We ran HSEsol on W3MoS2Se4Te2 (space group P3m1) and found that its calculated minimum vertical band gap is 0.514 eV.